First-principles data

Within r²SCAN, interstitial Cl in 4H-SiC (space group P63mc) (4H polytype, charge +1) is found to have a shortest Cl–C interatomic distance of 1.67 Å, a spring constant for stretching between chlorine and the closest carbon atom of 23.7 eV/Å², a shortest Cl–Si interatomic distance of 2.02 Å, a spring constant for stretching between chlorine and the closest silicon atom of 16.0 eV/Å², a separation of chlorine from its 2nd nearest neighbouring carbon atom of 2.24 Å and a radial Cl–C force constant kr (2nd closest neighbouring C atom) of 7.2 eV/Å².